Simulation summary

- ordered Mg0.75Cd0.25As2 (space group C222, No. 21): hybrid DFT (HSE06) (remark: doubtful: it includes the strain energy of another functional's geometry) mixing energy relative to CdAs2 and MgAs2 in the I4122 structure -0.149 meV/atom
- ordered Mg0.25Cd0.75As2 (space group C222, No. 21): B1WC (remark: doubtful: it includes the strain energy of another functional's geometry) mixing energy relative to CdAs2 and MgAs2 in the I4122 structure -1.208 meV/atom